Simulation summary

compound	symmetry	system	method	remark	result
corundum (Al2O3)	-	Au on the Al site, charge +1, spin 1/2, about C1 symmetry, nucleus: O with 3 Al at 1.84 to 2.00 Å and 1 Au at 2.16 Å, 2.16 Å from the atom with the most spin	r2SCAN on HSE06 geometries	-	spin density integrated over the atom's Voronoi cell 0.223 electrons
monoclinic ZrO2	-	La–Ta defect pair (La_Zr–Ta_Zr), charge -1, spin 1/2, about C1 symmetry, nucleus: Ta with 7 O at 1.99 to 2.25 Å, part of the defect and with the most spin	PBEsol on HSE06 geometries	-	spin density integrated over the atom's Voronoi cell 0.468 electrons
Hf1 O4 Zr1	#7	C–La defect pair (C_O–La_Hf), polar orthorhombic phase, Hf and Zr in alternate (001) planes, charge 0, spin 1/2, on the O site with 2 Hf and 2 Zr at a mean 2.19 Å, about C1 symmetry, nucleus: Hf with 6 O at 2.00 to 2.30 Å and 1 C at 2.17 Å, 2.17 Å from the atom with the most spin	PBEsol on HSE06 geometries	this charge is never the stable one	spin density integrated over the atom's Voronoi cell 0.022 electrons
4H-SiC	-	Ga–C defect pair (Ga_Si–C_i), 4H polytype, charge 0, spin 1/2, on the quasi-cubic site of Si, about Cs symmetry, nucleus: Si with 4 C at 1.79 to 1.86 Å, 1.79 Å from the atom with the most spin, mean of 2 alike	r2SCAN on HSE06 geometries	-	spin density integrated over the atom's Voronoi cell 0.053 electrons
wurtzite ZnO	P63mc	Pd on Zn's site, charge +2, spin 1, about C3v symmetry, nucleus: Pd with 5 O at 1.99 to 2.01 Å, part of the defect and with the most spin	DD-PBE0 on HSE06 geometries	-	spin density integrated over the atom's Voronoi cell 0.926 electrons
diamond cubic Si	-	Au–Na defect pair (Au_Si–Na_i), charge -1, spin 1/2, about C1 symmetry, nucleus: Si with 4 Si at 2.33 to 2.36 Å, 5.94 Å from the atom with the most spin	DD-PBE0 on HSE06 geometries	-	spin density integrated over the atom's Voronoi cell 0.028 electrons
tetragonal SrTiO3	#140	F–Mg defect pair (F_O–Mg_Ti), charge 0, spin 1/2, on the O site with 4 Sr and 2 Ti at a mean 2.49 Å, about C1 symmetry, nucleus: F with 1 Mg at 2.02 Å, 1 Ti at 2.13 Å and 2 Sr at 2.63 Å, part of the defect, 2.84 Å from the atom with the most spin	HSE06	this charge is never the stable one; some of the distortion may be the host's own	spin density integrated over the atom's Voronoi cell -0.001 electrons
zincblende GaAs	-	Be–O defect pair (Be_Ga–O_As), charge -1, spin 1/2, about Cs symmetry, nucleus: Ga with 3 As at 2.46 Å, with the most spin	r2SCAN on HSE06 geometries	this charge is never the stable one	spin density integrated over the atom's Voronoi cell 0.396 electrons
3C-GaP	-	Ge on the P site, charge 0, spin 1/2, about C1 symmetry, nucleus: Ga with 3 P at 2.36 to 2.37 Å and 1 Ge at 2.38 Å, 2.38 Å from the atom with the most spin	PBEsol on HSE06 geometries	sensitive to the k-mesh	spin density integrated over the atom's Voronoi cell 0.003 electrons
wurtzite GaN	#186	Ir on the Ga site, charge -1, spin 3/2, about C3v symmetry, nucleus: Ir with 4 N at 2.11 to 2.14 Å, part of the defect and with the most spin	PBEsol on HSE06 geometries	-	spin density integrated over the atom's Voronoi cell 1.776 electrons
cubic Y2O3	Ia-3	N on O's site next to a vacancy of Y, charge +1, spin 1/2, on the Y site with 6 O at a mean 2.28 Å, about C1 symmetry, nucleus: Y with 6 O at 2.21 to 2.43 Å and 1 N at 2.87 Å, 2.87 Å from the atom with the most spin	PBEsol on HSE06 geometries	-	spin density integrated over the atom's Voronoi cell 0.013 electrons
zincblende SiGe	-	Co on the Si site, an ordered alloy, charge 0, spin 1/2, about C3v symmetry, nucleus: Si with 4 Ge at 2.39 to 2.40 Å, 7.84 Å from the atom with the most spin, mean of 3 alike	PBEsol on HSE06 geometries	another electronic state than HSE06's; may be spin-contaminated	spin density integrated over the atom's Voronoi cell 0.008 electrons
ferroelectric orthorhombic HfO2	-	Ta–Zr defect pair (Ta_Hf–Zr_Hf), charge 0, spin 1/2, about C1 symmetry, nucleus: Hf with 7 O at 2.04 to 2.26 Å, 3.38 Å from the atom with the most spin	r2SCAN on HSE06 geometries	the electron may be partly the host's own	spin density integrated over the atom's Voronoi cell 0.008 electrons
α-quartz SiO2	#154	S–vacancy defect pair (S_O–V_O), charge +1, spin 1/2, about C1 symmetry, nucleus: Si with 3 O at 1.61 to 1.62 Å and 1 S at 2.10 Å, 3.45 Å from the atom with the most spin	PBEsol on HSE06 geometries	this charge is never the stable one	spin density integrated over the atom's Voronoi cell 0.019 electrons
Si2N2O	Cmc21	Mn on Si's site, charge -2, spin 5/2, about C1 symmetry, nucleus: Si with 1 O at 1.64 Å and 3 N at 1.64 to 1.75 Å, 3.0 Å from the atom with the most spin	HSE06	-	spin density integrated over the atom's Voronoi cell 0.012 electrons; spin-up minus spin-down s occupation in the atom's PAW sphere 0.002 electrons; p-projected spin magnetization within the atom's PAW sphere 0.004 electrons; N_d↑ − N_d↓ in the atom's PAW sphere 0.003 electrons
hexagonal La2O3	P-3m1	Mn on La's site, charge +2, spin 1, about C3v symmetry, nucleus: La with 7 O at 2.35 to 2.73 Å, 4.03 Å from the atom with the most spin, mean of 6 alike	r2SCAN on HSE06 geometries	-	spin density integrated over the atom's Voronoi cell 0.001 electrons
rutile GeO2	-	Ag on the Ge site, charge 0, spin 1/2, about D2h symmetry, nucleus: Ag with 6 O at 1.96 to 2.05 Å, part of the defect and with the most spin	DD-PBE0 on HSE06 geometries	-	spin density integrated over the atom's Voronoi cell 0.412 electrons
Mg1 O1	#225	F–Sc defect pair (F_O–Sc_Mg), charge 0, spin 1, about Cs symmetry, nucleus: F with 3 Mg at 1.95 to 1.98 Å and 1 Sc at 2.34 Å, part of the defect, 2.34 Å from the atom with the most spin	PBEsol on HSE06 geometries	the ground state is unsure; not a gapped ground state in this method	spin density integrated over the atom's Voronoi cell 0.136 electrons
rutile TiO2	-	Mn on the Ti site, charge 0, spin 3/2, about D2h symmetry, nucleus: Ti with 6 O at 1.93 to 1.99 Å, 2.93 Å from the atom with the most spin, mean of 2 alike	PBEsol on HSE06 geometries	-	spin density integrated over the atom's Voronoi cell 0.010 electrons
Ge-I	-	substitutional Cd dopant, at the measured lattice, charge -1, spin 1/2, about Cs symmetry, nucleus: Ge with 3 Ge at 2.42 to 2.43 Å and 1 Cd at 2.51 Å, 4.15 Å from the atom with the most spin	DD-PBE0 on HSE06 geometries	probably depends on the cell's size; sensitive to the k-mesh	spin density integrated over the atom's Voronoi cell 0.005 electrons
beta-Si3N4	#176	Os on the Si site, charge +2, spin 1, about Cs symmetry, nucleus: Si with 4 N at 1.70 to 1.79 Å, 3.17 Å from the atom with the most spin	r2SCAN on HSE06 geometries	the ground state is unsure	spin density integrated over the atom's Voronoi cell 0.006 electrons
rutile SnO2	#136	In–Nb defect pair (In_Sn–Nb_Sn), charge +1, spin 1/2, about Cs symmetry, nucleus: Nb with 6 O at 1.90 to 2.05 Å, part of the defect, 5.02 Å from the atom with the most spin	HSE06	-	spin density integrated over the atom's Voronoi cell 0.000 electrons